Simulation summary

compound & space group & system & functional & remark & result \\
\hline
WCo3 & Pm-3m & - & PBE+rVV10L & - & near-Fermi-level density of states (DOS, window half-width ≈ 0.4 eV) 0.774 states/eV per atom; spin polarization around the Fermi energy -11.77 %; largest atomic spin magnetic moment 0.331 μ_B \\
HfZr3 & P-6m2 & - & LAK & - & near-Fermi-level density of states (DOS, window half-width ≈ 0.4 eV) 0.780 states/eV per atom \\
Mn4N & Pm-3m & O at the N position, 25% O & DFT (r2SCAN) & - & near-Fermi-level density of states (DOS, window half-width ≈ 0.4 eV) 0.704 states/eV per atom; spin polarization around the Fermi energy -58.84 %; net magnetic moment of the simulation cell (spin only) 56.44 μ_B; largest atomic spin magnetic moment 3.905 μ_B \\
TaWS4 & - & V substituting for Ta in a sheet, 1 in 6 & DFT (PBE) & - & near-Fermi-level density of states (DOS, window half-width ≈ 0.4 eV) 0.394 states/eV per atom \\
In2S2Se & Cc & Br substituting for S (site 2 of 2), 25% Br & revTPSS & doubtful & near-Fermi-level density of states (DOS, window half-width ≈ 0.4 eV) 0.312 states/eV per atom \\
TiVO4 & P-421m & - & DFT (r2SCAN) & - & near-Fermi-level density of states (DOS, window half-width ≈ 0.4 eV) 0.202 states/eV per atom; spin polarization around the Fermi energy 98.98 %; largest atomic spin magnetic moment 1.002 μ_B \\
Pd & - & neutral interstitial Pd, 27-atom cell & DFT-LDA & doubtful & near-Fermi-level density of states (DOS, window half-width ≈ 0.4 eV) 1.442 states/eV per atom \\
WCrAl10 & P312 & Ge at the Al position (site 2 of 5), 1 in 30 & DFT (PBE) & - & near-Fermi-level density of states (DOS, window half-width ≈ 0.4 eV) 0.262 states/eV per atom \\